Simulation summary

compound; space group; case; theory; density of states within about 0.2 eV of the Fermi energy [states/eV per atom]
WPI; P-6m2; -; rev-vdW-DF2; 0.652
IrGe; Pnma; under biaxial strain of +1% in the (001) plane, other dimensions fixed; LDA; 0.541